Computed values

At the optB86b-vdW on r2SCAN geometries level, Zr on Al's site in Ti2AlC (space group P63/mmc) (remark: not checked against measurements) shows a solution energy (against bulk Zr and bulk Al) of 1.25 eV.
According to DD-PBE0 on r2SCAN geometries, an extra In atom in amorphous La2Si2O7 (charge 0, mean over cells' lowest sites) (remark: not checked against measurements; a learned potential made the glass) has a solution energy (against a free In atom) of 0.12 eV.
At the DFT (r2SCAN) level, nickel substituting for carbon in molybdenum monocarbide (MoC) (space group #187) (rich limits set by the pure elements or spontaneous vacancies, ignoring other compounds) (remark: not checked against measurements) shows a solution energy (Mo-rich, Ni from bulk Ni) of 4.39 eV and a solution energy (C-rich, Ni from bulk Ni) of 4.82 eV.
According to optB86b-vdW on r2SCAN geometries, a sodium interstitial defect in ditantalum nitride (Ta2N) (space group #162) (remark: not checked against measurements) has a solution energy (against bulk Na) of 8.44 eV.
At the HSE06 on r2SCAN geometries level, interstitially incorporated Pd in amorphous HfO2 (charge -1, Fermi level at mid-gap, mean over cells' lowest sites) (remark: not checked against measurements; a learned potential made the glass; an electronic state is unsure; the glass settled further in some cells) shows a solution energy (against a free Pd atom) of 0.34 eV.
At the optB86b-vdW on r2SCAN geometries level, a magnesium interstitial defect in Ta2AlC (space group #194) (remark: not checked against measurements; it pushes an atom of Al off its site) shows a solution energy (against bulk Mg) of 2.89 eV.
At the RPBE on r2SCAN geometries level, Y on Al's site in CuAl2 (space group I4/mcm) (rich limits set by the pure elements or spontaneous vacancies, ignoring other compounds) (remark: not checked against measurements) shows a solution energy (Cu-rich, Y from bulk Y) of -0.85 eV and a solution energy (Al-rich, Y from bulk Y) of -0.63 eV.
According to DFT (r2SCAN), interstitial Sn in HfN (space group Fm-3m) (remark: not checked against measurements; it pushes an atom of N off its site) has a solution energy (against bulk Sn) of 13.15 eV.
According to r2SCAN+rVV10 on r2SCAN geometries, interstitially incorporated Pt in amorphous Si2N2O (charge +2, Fermi level at mid-gap, mean over cells' lowest sites) (remark: not checked against measurements; a learned potential made the glass; the guest binds to a flaw of the glass in some cells) has a solution energy (against bulk Pt) of 5.00 eV and a solution energy (against a free Pt atom) of -1.11 eV.
According to optB86b-vdW on r2SCAN geometries, silver substituting for aluminum in Ti2AlN (space group #194) (remark: not checked against measurements) has a solution energy (against bulk Ag and bulk Al) of 1.05 eV.
According to optB86b-vdW on r2SCAN geometries, antimony substituting for nitrogen in Ta4N3 (space group #139) (vacancy-ordered rock-salt structure, the lowest of the inequivalent sites) (remark: not checked against measurements) has a solution energy (against bulk Sb and N2) of 9.89 eV.
At the RPBE on r2SCAN geometries level, bismuth substituting for aluminum in Ni2Al3 (space group #164) (the lowest of the inequivalent sites, rich limits set by the pure elements or spontaneous vacancies, ignoring other compounds) (remark: not checked against measurements) shows a solution energy (Ni-rich, Bi from bulk Bi) of 0.96 eV and a solution energy (Al-rich, Bi from bulk Bi) of 1.96 eV.
According to PBEsol on rescaled r2SCAN geometries, F trapped at a vacancy of W in WSi2 (space group I4/mmm) (F next to 1 Si, including the vacancy's formation, F taken from F2 gas, removed W referred to the pure element) (remark: not checked against measurements; vacancy energies converge slowly with the cell's size in this crystal) has a solution energy (without zero-point energy) of 1.59 eV and a solution energy (with zero-point energy from r2SCAN) of 1.62 eV.
According to PBEsol on rescaled r2SCAN geometries, a bromine interstitial defect in palladium (Pd) (space group #225) (most stable site, Br next to 6 Pd, Br taken from Br2 gas) (remark: not checked against measurements; run without spin, though r2SCAN would give the crystal moments; the small cell strains the interstitial, raising its energy) has a solution energy (without zero-point energy) of 4.19 eV and a solution energy (with zero-point energy from r2SCAN) of 4.23 eV.
According to RPBE on r2SCAN geometries, indium substituting for ruthenium in ruthenium aluminide (RuAl) (space group #221) (remark: not checked against measurements) has a solution energy (against bulk In and bulk Ru) of 1.24 eV.
At the DFT (r2SCAN) level, cadmium substituting for gold in purple plague (AuAl2) (space group #225) (remark: not checked against measurements) shows a solution energy (against bulk Cd and bulk Au) of 2.21 eV.
At the PBEsol on r2SCAN geometries level, interstitially incorporated P in amorphous ZrB2 (relaxed from the largest voids, mean over sites) (remark: not checked against measurements; a learned potential made the glass) shows a solution energy (against bulk P) of -0.30 eV.
At the PBEsol on r2SCAN geometries level, iridium substituting for boron in titanium diboride (TiB2) (space group #191) (remark: not checked against measurements; may not be converged with the cell's size) shows a solution energy (against bulk Ir and bulk B) of 6.59 eV.
At the r2SCAN+rVV10 on rescaled r2SCAN geometries level, N trapped at a vacancy of C in WC (space group P-6m2) (N next to 6 W and 2 C, including the vacancy's formation, N taken from N2 gas, removed C referred to the pure element) (remark: not checked against measurements) shows a solution energy (without zero-point energy) of -1.30 eV and a solution energy (with zero-point energy from r2SCAN) of -1.28 eV.
At the DFT (r2SCAN) level, an oxygen interstitial defect in niobium diboride (NbB2) (space group #191) (most stable site, O next to 2 B, O taken from H2O with release of H2) (remark: not checked against measurements; the real crystal is probably full of vacancies, unlike this ideal one) shows a solution energy (without zero-point energy) of 4.15 eV and a solution energy (with zero-point energy) of 3.97 eV.
According to RPBE on r2SCAN geometries, iridium substituting for silicon in nickel disilicide (NiSi2) (space group #225) (rich limits set by the pure elements or spontaneous vacancies, ignoring other compounds) (remark: not checked against measurements; may not be converged with the cell's size) has a solution energy (Ni-rich, Ir from bulk Ir) of -0.90 eV and a solution energy (Si-rich, Ir from bulk Ir) of -0.43 eV.
According to optB86b-vdW on r2SCAN geometries, an indium interstitial defect in tantalum hemicarbide (Ta2C) (space group #164) (remark: not checked against measurements; it pushes an atom of C off its site) has a solution energy (against bulk In) of 8.37 eV.
According to DFT (r2SCAN), manganese substituting for aluminum in OsAl (space group #221) (rich limits set by the pure elements or spontaneous vacancies, ignoring other compounds) (remark: not checked against measurements) has a solution energy (Os-rich, Mn from bulk Mn) of -0.45 eV and a solution energy (Al-rich, Mn from bulk Mn) of 0.44 eV.
According to PBEsol on r2SCAN geometries, bismuth substituting for molybdenum in molybdenum disilicide (MoSi2) (space group #139) (remark: not checked against measurements; may not be converged with the cell's size) has a solution energy (against bulk Bi and bulk Mo) of 7.77 eV.